Simulation summary

At the HSE06 level, BiMg₂N [R-3m, rhombohedral] shows a ΔH_f of -0.54 eV/atom.

At the PBEsol+SOC level, NbCrBa₂SO₅ [I4mm, tetragonal] (remark: not the ground state) shows a highest spin magnetic moment among all atomic sites of 2.706 μB and a largest orbital moment magnitude on any atom of 0.045 μB.